First-principles data

With DFT (r2SCAN), we obtain for HfTiSi in P-62m, #189 a volume of 17.1 Å³/atom.
Calculations on CaCo4Sn4Ge2 in I-42m, #121 with r²SCAN with spin–orbit coupling yield an orbital moments (spins along c, Co) of 0.006 μB and an orbital moments (spins along a, Co) of 0.005 μB.
Calculations on HfSiS in P4/nmm, #129 with DFT (r2SCAN) yield a mean Bader charge (Hf) of 1.85 e, a mean Bader charge (Si) of -0.63 e and a mean Bader charge (S) of -1.22 e.
With r²SCAN+rVV10, we obtain for NaBiGeCl6 in P4_2nm, #102 an electrons per atom (filled shells, Cl 3p) of 5.5 and a band centre from the valence band top (filled shells, Cl 3p) of -2.51 eV.
With DFT (r2SCAN), we obtain for Sr15Ca in P4/mmm, #123 a states at the Fermi level of 0.69 per eV per atom.
With r²SCAN+rVV10, we obtain for NaAgCl4 in P2_1/c, #14 a hole mass (at 13° from c) of 1.7 m_e, a hole mass (at 13° from the normal to the bc plane) of 4.3 m_e and a hole mass (along b) of 6.1 m_e.
Calculations on Zr2Au6Al in C2/m with DFT (r2SCAN) yield a resistivity times mean free path along worst axis of 31.4 ×10⁻¹⁶ Ω m².
With DFT (r2SCAN), we obtain for CuZnGa3 in C2/m, #12 a wavelength (dip in reflectance) of 580 nm and a reflectance (dip in reflectance) of 77 %.
Calculations on α-Ta3Ge with DFT (r2SCAN) yield a mean Bader charge (Ta) of 0.50 e and a mean Bader charge (Ge) of -1.51 e.
With r²SCAN+rVV10, we obtain for SrPuO2I in P2_1/m, #11 a nearest neighbours (Pu–O) of 2.15 Å, a nearest neighbours (Sr–O) of 2.40 Å and a nearest neighbours (Pu–I) of 3.37 Å.
With DFT (r2SCAN), we obtain for Cs2KZnF6 in Fm-3m a mean spins with what they induce (Zn) of 1 μB.
Calculations on Ba2UPuO6 in I4/m with r²SCAN+U yield an electron effective mass of 1.90 m_e.